- BaPdSn2Ge [I4mm], 119Sn Mössbauer resonance: DFT (r2SCAN) isomer shift against CaSnO3 or SnO2 (Sn) 2.25 mm/s, quadrupole splitting (Sn) -1.49 mm/s, field gradient Vzz (Sn) 17.4 ×10²¹ V/m², field gradient's asymmetry (Sn) 0.43
- LaIn6Sn [Cmmm], 119Sn Mössbauer resonance: DFT (r2SCAN) isomer shift against CaSnO3 or SnO2 (Sn) 2.38 mm/s, quadrupole splitting (Sn) 1.22 mm/s, field gradient Vzz (Sn) -14.7 ×10²¹ V/m², field gradient's asymmetry (Sn) 0.06
- Y2InSn2 [P4/mbm], 119Sn Mössbauer spectrum: DFT (r2SCAN) isomer shift against CaSnO3 or SnO2 (Sn) 1.95 mm/s, quadrupole splitting (Sn) 1.45 mm/s, field gradient Vzz (Sn) -17.4 ×10²¹ V/m², field gradient's asymmetry (Sn) 0.12
- Pd6Sn2S [P-62m], 119Sn Mössbauer resonance: DFT (r2SCAN) isomer shift against CaSnO3 or SnO2 (Sn) 1.62 mm/s, quadrupole splitting (Sn) -1.27 mm/s, field gradient Vzz (Sn) 15.3 ×10²¹ V/m², field gradient's asymmetry (Sn) 0.00
- Na6Sn2S7 [C2/c], 119Sn Mössbauer resonance: DFT (r2SCAN) isomer shift against CaSnO3 or SnO2 (Sn) 1.26 mm/s, quadrupole splitting (Sn) -0.78 mm/s, field gradient Vzz (Sn) 9.28 ×10²¹ V/m², field gradient's asymmetry (Sn) 0.25
- Ta4SnC2As [P-6m2], 119Sn Mössbauer resonance: DFT (r2SCAN) isomer shift against CaSnO3 or SnO2 (Sn) 1.90 mm/s, quadrupole splitting (Sn) 1.90 mm/s, field gradient Vzz (Sn) -22.9 ×10²¹ V/m², field gradient's asymmetry (Sn) 0.00
- La2AgSn2 [P4/mbm], 119Sn Mössbauer spectrum: DFT (r2SCAN) isomer shift against CaSnO3 or SnO2 (Sn) 2.00 mm/s, quadrupole splitting (Sn) 1.67 mm/s, field gradient Vzz (Sn) -20.1 ×10²¹ V/m², field gradient's asymmetry (Sn) 0.12
- Ca2MnSnCl8 [P2/m], 119Sn Mössbauer resonance: r2SCAN+rVV10 isomer shift against CaSnO3 or SnO2 (Sn) 4.40 mm/s, quadrupole splitting (Sn) -0.29 mm/s, field gradient Vzz (Sn) 3.38 ×10²¹ V/m², field gradient's asymmetry (Sn) 0.36
- RbIn2SnBr5 [Cmc21], 119Sn Mössbauer resonance: r2SCAN+rVV10 isomer shift against CaSnO3 or SnO2 (Sn) 4.20 mm/s, quadrupole splitting (Sn) -0.16 mm/s, field gradient Vzz (Sn) 1.68 ×10²¹ V/m², field gradient's asymmetry (Sn) 0.92
- MgRuSn [Fdd2], 119Sn Mössbauer spectrum: DFT (r2SCAN) isomer shift against CaSnO3 or SnO2 (Sn) 1.66 mm/s, quadrupole splitting (Sn) 0.70 mm/s, field gradient Vzz (Sn) -8.33 ×10²¹ V/m², field gradient's asymmetry (Sn) 0.31
- Rb4Mg2PbSn [Amm2], 119Sn Mössbauer resonance: DFT (r2SCAN) isomer shift against CaSnO3 or SnO2 (Sn) 2.08 mm/s, quadrupole splitting (Sn) -0.24 mm/s, field gradient Vzz (Sn) 2.54 ×10²¹ V/m², field gradient's asymmetry (Sn) 0.87
- ZnGa2Sn [Cmcm], 119Sn Mössbauer spectrum: DFT (r2SCAN) isomer shift against CaSnO3 or SnO2 (Sn) 2.93 mm/s, quadrupole splitting (Sn) -0.08 mm/s, field gradient Vzz (Sn) 1.00 ×10²¹ V/m², field gradient's asymmetry (Sn) 0.08
- C2H8I3NSn [Pna21], 119Sn Mössbauer resonance: r2SCAN+rVV10 isomer shift against CaSnO3 or SnO2 (Sn) 3.86 mm/s, quadrupole splitting (Sn) 0.26 mm/s, field gradient Vzz (Sn) -3.16 ×10²¹ V/m², field gradient's asymmetry (Sn) 0.06
- Rb4SnGeTe6 [P1], 119Sn Mössbauer resonance: r2SCAN+rVV10 isomer shift against CaSnO3 or SnO2 (Sn) 1.75 mm/s, quadrupole splitting (Sn) -0.97 mm/s, field gradient Vzz (Sn) 10.4 ×10²¹ V/m², field gradient's asymmetry (Sn) 0.92
- Hf10NiSnSb4 [I422], 119Sn Mössbauer resonance: DFT (r2SCAN) isomer shift against CaSnO3 or SnO2 (Sn) 1.55 mm/s, quadrupole splitting (Sn) -0.66 mm/s, field gradient Vzz (Sn) 7.93 ×10²¹ V/m², field gradient's asymmetry (Sn) 0.00
- NiPt6Sn [P4/mmm], 119Sn Mössbauer resonance: DFT (r2SCAN) isomer shift against CaSnO3 or SnO2 (Sn) 1.38 mm/s, quadrupole splitting (Sn) 0.17 mm/s, field gradient Vzz (Sn) -2.05 ×10²¹ V/m², field gradient's asymmetry (Sn) 0.16
- GaSnO2F [P4mm], 119Sn Mössbauer resonance: DFT (r2SCAN) isomer shift against CaSnO3 or SnO2 (Sn) 3.46 mm/s, quadrupole splitting (Sn) 1.55 mm/s, field gradient Vzz (Sn) -18.7 ×10²¹ V/m², field gradient's asymmetry (Sn) 0.00
- Zr5Sn2Ge2 [Cmce], 119Sn Mössbauer resonance: DFT (r2SCAN) isomer shift against CaSnO3 or SnO2 (Sn) 1.86 mm/s, quadrupole splitting (Sn) -1.27 mm/s, field gradient Vzz (Sn) 14.9 ×10²¹ V/m², field gradient's asymmetry (Sn) 0.43
- MnPd6Sn [P4/mmm], 119Sn Mössbauer resonance: DFT (r2SCAN) isomer shift against CaSnO3 or SnO2 (Sn) 1.63 mm/s, quadrupole splitting (Sn) 0.08 mm/s, field gradient Vzz (Sn) -0.95 ×10²¹ V/m², field gradient's asymmetry (Sn) 0.00
- Tl2FeSnF6 [Pmmn], 119Sn Mössbauer resonance: DFT (r2SCAN) isomer shift against CaSnO3 or SnO2 (Sn) 3.37 mm/s, quadrupole splitting (Sn) 1.53 mm/s, field gradient Vzz (Sn) -18.2 ×10²¹ V/m², field gradient's asymmetry (Sn) 0.29
- SnAs3 [Pmm2], 119Sn Mössbauer resonance: DFT (r2SCAN) isomer shift against CaSnO3 or SnO2 (Sn) 2.45 mm/s, quadrupole splitting (Sn) -0.53 mm/s, field gradient Vzz (Sn) 6.45 ×10²¹ V/m², field gradient's asymmetry (Sn) 0.05
- MnRh4Sn2 [R-3m], 119Sn Mössbauer resonance: DFT (r2SCAN) isomer shift against CaSnO3 or SnO2 (Sn) 1.43 mm/s, quadrupole splitting (Sn) -0.08 mm/s, field gradient Vzz (Sn) 1.01 ×10²¹ V/m², field gradient's asymmetry (Sn) 0.00
- NiPtSn2 [P-3m1], 119Sn Mössbauer resonance: DFT (r2SCAN) isomer shift against CaSnO3 or SnO2 (Sn) 1.79 mm/s, quadrupole splitting (Sn) -0.59 mm/s, field gradient Vzz (Sn) 7.14 ×10²¹ V/m², field gradient's asymmetry (Sn) 0.00
- YAgSnTe3 [P21/m], 119Sn Mössbauer resonance: r2SCAN+rVV10 isomer shift against CaSnO3 or SnO2 (Sn) 3.78 mm/s, quadrupole splitting (Sn) 0.46 mm/s, field gradient Vzz (Sn) -5.40 ×10²¹ V/m², field gradient's asymmetry (Sn) 0.45
- ludwigite-type Ni5SnO4(BO3)2 [Pnma], 119Sn Mössbauer resonance: DFT (r2SCAN) isomer shift against CaSnO3 or SnO2 (Sn) 0.33 mm/s, quadrupole splitting (Sn) -1.18 mm/s, field gradient Vzz (Sn) 13.7 ×10²¹ V/m², field gradient's asymmetry (Sn) 0.49
- AuScSnS3 [Cmcm], 119Sn Mössbauer resonance: DFT (r2SCAN) isomer shift against CaSnO3 or SnO2 (Sn) 3.22 mm/s, quadrupole splitting (Sn) -1.07 mm/s, field gradient Vzz (Sn) 11.9 ×10²¹ V/m², field gradient's asymmetry (Sn) 0.73
- Ti4SnC2Sb [P-6m2], 119Sn Mössbauer resonance: DFT (r2SCAN) isomer shift against CaSnO3 or SnO2 (Sn) 2.05 mm/s, quadrupole splitting (Sn) 2.51 mm/s, field gradient Vzz (Sn) -30.3 ×10²¹ V/m², field gradient's asymmetry (Sn) 0.00
- Cs3Ca2SnCl9 [P-3m1], 119Sn Mössbauer spectrum: r2SCAN+rVV10 isomer shift against CaSnO3 or SnO2 (Sn) 4.43 mm/s, quadrupole splitting (Sn) 0.02 mm/s, field gradient Vzz (Sn) -0.20 ×10²¹ V/m², field gradient's asymmetry (Sn) 0.00
- PtInSn [F-43m], 119Sn Mössbauer spectrum: DFT (r2SCAN) isomer shift against CaSnO3 or SnO2 (Sn) 1.94 mm/s, quadrupole splitting (Sn) 0.00 mm/s
- Ba3SnP3 [P21/c], 119Sn Mössbauer resonance: r2SCAN+rVV10 isomer shift against CaSnO3 or SnO2 (Sn) 1.68 mm/s, quadrupole splitting (Sn) 0.38 mm/s, field gradient Vzz (Sn) -4.45 ×10²¹ V/m², field gradient's asymmetry (Sn) 0.33
- Ca5Pd6Sn [Immm], 119Sn Mössbauer resonance: DFT (r2SCAN) isomer shift against CaSnO3 or SnO2 (Sn) 1.62 mm/s, quadrupole splitting (Sn) 0.19 mm/s, field gradient Vzz (Sn) -2.25 ×10²¹ V/m², field gradient's asymmetry (Sn) 0.32
- Ce3Sn [Pm-3m], 119Sn Mössbauer resonance: DFT (r2SCAN) isomer shift against CaSnO3 or SnO2 (Sn) 1.75 mm/s, quadrupole splitting (Sn) 0.00 mm/s